{"compound": "tetrapotassium cadmium hexachloride", "space_group": "R-3c", "system": "(10-11) facet, top layer Cl, then 2 K, from the bulk band edges", "method": "r2SCAN+rVV10", "ionization potential (IP) [eV]": 6.27}
{"compound": "LaB3O6", "space_group": "C2/c", "system": "(010) surface, ending in 2 B over 2 O, from the bulk band edges", "method": "hybrid DFT (HSE06)", "ionization potential (IP) [eV]": 8.23}